Computed values

Formula	Space group	Case	Theory	Remark	Result
IrAsF	P3m1	under an applied pressure of 2 GPa	rev-vdW-DF2	-	density of states within about 0.2 eV of the Fermi energy 0.974 states/eV per atom; average v$_F$ 2.210 10⁵ m/s
Ir$_2$GeSi$_2$	I4/mmm	-	revPBE	-	density of states within about 0.2 eV of the Fermi energy 0.376 states/eV per atom
Au$_3$Se$_2$ (gold selenide)	P$\bar{4}$2$_1$m	-	r²SCAN+rVV10	-	density of states within about 0.2 eV of the Fermi energy 0.707 states/eV per atom
TiGe (titanium germanide)	P6$_3$/mmc	-	DFT-PBE	-	density of states within about 0.2 eV of the Fermi energy 0.283 states/eV per atom
MnPt$_2$CoB$_2$ (manganese platinum cobalt boride)	Cm	-	DFT-PBEsol	-	density of states within about 0.2 eV of the Fermi energy 0.739 states/eV per atom; spin polarization P close to the Fermi level -25.26 %; highest spin magnetic moment among all atomic sites 2.843 μ_B
K2NiF4-type Sr$_2$VO$_4$	-	-	SCAN	-	density of states within about 0.2 eV of the Fermi energy 0.283 states/eV per atom; spin polarization P close to the Fermi level 97.53 %; highest spin magnetic moment among all atomic sites 0.990 μ_B
Bi$_4$S$_3$Te$_3$	Immm	-	DFT-PBE	-	density of states within about 0.2 eV of the Fermi energy 0.629 states/eV per atom
Pb4Bi2PN	Amm2	-	DFT-PBE	-	density of states within about 0.2 eV of the Fermi energy 0.521 states/eV per atom
intermetallic CoFe	P$\bar{6}$m2	-	DFT-r2SCAN	doubtful	density of states within about 0.2 eV of the Fermi energy 1.776 states/eV per atom; average v$_F$ 2.464 10⁵ m/s
ScVBr$_6$ (scandium vanadium bromide)	P$\bar{3}$1m	[1$\bar{1}$00] axis strained uniaxially by +1%	optB88-vdW	-	density of states within about 0.2 eV of the Fermi energy 0.737 states/eV per atom; spin polarization P close to the Fermi level 100 %; highest spin magnetic moment among all atomic sites 1.900 μ_B
intermetallic Fe$_7$Ir	P$\bar{6}$m2	under an applied pressure of 4 GPa	LDA+SOC	-	density of states within about 0.2 eV of the Fermi energy 1.133 states/eV per atom
intermetallic W$_4$Re	R$\bar{3}$m	-	DFT (LDA)	-	density of states within about 0.2 eV of the Fermi energy 0.666 states/eV per atom
WMoN2	Pmm2	-0.75% uniaxial strain along [100]	LAK	-	density of states within about 0.2 eV of the Fermi energy 0.509 states/eV per atom; average v$_F$ 5.565 10⁵ m/s
B1 CdO	-	-	DFT (LDA)	doubtful	density of states within about 0.2 eV of the Fermi energy 0.044 states/eV per atom
B1 TiC	-	-	DFT-PBE	-	density of states within about 0.2 eV of the Fermi energy 0.149 states/eV per atom; average v$_F$ 5.677 10⁵ m/s
TaTi$_3$Si$_4$ (tantalum titanium silicide)	Pmmm	-	DFT-r2SCAN	-	density of states within about 0.2 eV of the Fermi energy 0.556 states/eV per atom
MoPt2-type WPt$_2$	-	-	DFT-r2SCAN	-	density of states within about 0.2 eV of the Fermi energy 0.534 states/eV per atom; average v$_F$ 5.835 10⁵ m/s
intermetallic Fe$_2$CoNi	P4/mmm	(001) plane strained biaxially by -1.5%	DFT-PBE	-	density of states within about 0.2 eV of the Fermi energy 1.243 states/eV per atom; average v$_F$ 2.381 10⁵ m/s; spin polarization P close to the Fermi level -74.72 %; highest spin magnetic moment among all atomic sites 2.762 μ_B; strain energy per atom 1.015 meV atom⁻¹; mean in-plane stress σ$_∥$ (positive = tensile) -1.114 GPa
intermetallic LiMg	P$\bar{6}$m2	-	DFT-r2SCAN	-	density of states within about 0.2 eV of the Fermi energy 0.443 states/eV per atom; average v$_F$ 8.892 10⁵ m/s
Cu5FBr4	I4/mmm	at 6 GPa	DFT-PBEsol	-	density of states within about 0.2 eV of the Fermi energy 0.080 states/eV per atom
In$_2$O$_2$Te	I4/mmm	in the unit cell of Bi$_2$O$_2$Te	PW91	-	density of states within about 0.2 eV of the Fermi energy 0.411 states/eV per atom
intermetallic CoCu$_2$Al$_3$	P4/mmm	-	DFT-PBE	-	density of states within about 0.2 eV of the Fermi energy 0.316 states/eV per atom; spin polarization P close to the Fermi level -14.92 %; highest spin magnetic moment among all atomic sites 0.519 μ_B
NaLaTa$_2$O$_6$ (sodium lanthanum tantalum oxide)	P4/mmm	-	DFT-PBEsol	-	density of states within about 0.2 eV of the Fermi energy 0.270 states/eV per atom
intermetallic LiNiGa	P$\bar{6}$2m	-	DFT-PBE	-	density of states within about 0.2 eV of the Fermi energy 0.395 states/eV per atom